DFT results

1. Al2Mo3W2 (space group R-3m): DFT-LDA (remark: doubtful: it includes the strain energy of another functional's geometry) mixing enthalpy with respect to R-3m Al2W5 and R-3m Al2Mo5 -37.08 meV per atom